Formula & Symmetry & Case & Method & Remark & Result \\
\hline
UFe8Al4 & C2/m & neutral Fe vacancy (site 1 of 2), 26-atom cell & DFT (PBEsol) & doubtful & mean density of states in a window of roughly ±0.4 eV centred on E_F 1.155 states/eV per atom; electron spin polarization in an energy window around E_F -21.27 %; total magnetization of the cell 17.89 μ_B; max. atomic spin moment m_s 1.694 μ_B \\
monoclinic Ag3Co2Cu2 & Cm & neutral Ag-on-Co antisite defect (Ag_Co) (next to 5 Ag, 2 Co and 5 Cu), 35 atoms/cell & DFT (PBEsol) & - & mean density of states in a window of roughly ±0.4 eV centred on E_F 0.905 states/eV per atom; electron spin polarization in an energy window around E_F -66.06 %; total magnetization of the cell 14.46 μ_B; max. atomic spin moment m_s 1.647 μ_B \\
Mg2Pb2SnS5 & R3m & - & DFT (PBEsol) & without LO-TO splitting & top zone-centre optical mode 315 cm⁻¹ \\
trigonal Hf2O9Pb3Sn & P3m1 & P incorporated on the O sublattice (P_O) (site 2 of 3), 1/18 substitution & BLYP & doubtful: it includes the strain energy of another functional's geometry & substitutional energy 5.6 eV \\
tetragonal BrClNa2 & P4/mmm & - & DFT-LDA & - & V/N 23 A^3/atom \\
Y4Zr3O12 & P-1 & Hf substituting for Zr (site 2 of 2), 1 in 6 & r2SCAN meta-GGA & doubtful: two programs disagree under PBEsol & substitutional energy -0.2 eV \\
hexagonal Cu6MgZn6 & P6/mmm & (10-11) facet, thickness t = 11.4 Å & HSE06 hybrid DFT & - & electron work function 4.4 eV \\
TaCl4 & C2/m & Sb substituting for Ta, 1 in 12 & PET-OMat-S+D3(BJ) (machine-learned potential) & - & substitutional energy 2.7 eV \\
monoclinic cesium diuranate & C2/m & Ba incorporated on the Cs sublattice (Ba_Cs), dopant: Ba, 25% & DFT (PBEsol) & - & a 14.44 angstrom; unit-cell parameter b 4.269 angstrom; lattice parameter c 7.228 angstrom; ⟨d⟩ from the doped site to its 7 NNs 2.809 angstrom; relative variation of the volume per atom -4.646 % \\
Ta6Ga5 & P63/mmc & Cd substituting for Ga (next to 8 Ta), 1 in 20 & TM & - & mean density of states in a window of roughly ±0.4 eV centred on E_F 0.458 states/eV per atom \\
Co2NiAl5 & I4mm & (100) surface, 5.9 Å film & r2SCAN+rVV10 & - & specific surface energy 1.8 J m-2 \\
tetragonal AgMgSc4 & P4/mmm & - & DFT (PBEsol) & - & bulk elastic modulus 59 GPa \\
orthorhombic Ca2Se4Si & Cmmm & - & DFT (PBEsol) & - & ΔE_f -1.2 eV per atom \\
monoclinic AgCo4Ni3 & P2/m & - & r2SCAN+rVV10 & - & mean density of states in a window of roughly ±0.4 eV centred on E_F 0.886 states/eV per atom; electron spin polarization in an energy window around E_F -69.70 %; max. atomic spin moment m_s 2.027 μ_B \\
orthorhombic CaO4Ti2 & Cmcm & Pd incorporated on the Ti sublattice (Pd_Ti), 1/12 substitution & AM05 & - & mean density of states in a window of roughly ±0.4 eV centred on E_F 0.384 states/eV per atom \\
trigonal AgAu2InSb & P3m1 & neutral Sb-on-In antisite defect (Sb_In), 30 atoms/cell & optB88-vdW & - & mean density of states in a window of roughly ±0.4 eV centred on E_F 0.389 states/eV per atom \\